Calculated properties

Within DD-RSH-CAM, Al4N3P (space group Cm) (+0.75% [010]/[100] shear strain) is found to have a calculated Eg (direct) of 1.591 eV. Mo2WSe6 (space group Cm) (P = 1.5 GPa) was studied in HSE06+D3, where its calculated Eg (direct) equals 1.639 eV.